Calculated properties

formula & space group & system & theory & remark & transition level ε(+/-) measured from the VBM [eV] & transition level ε(+/-) measured down from the CBM [eV] & transition level ε(-/3-) measured from the VBM [eV] & transition level ε(-/3-) measured down from the CBM [eV] \\
\hline
BiAgP$_2$Se$_6$ & R$\bar{3}$ & V$_{\mathrm{P}}$ defect, Wyckoff site 6c, atomic coordinates 0, 0, 0.22 & r2SCAN+rVV10 with HSE06 band edges & further charges may be stable & 0.93 & 1.12 & 1.36 & 0.68 \\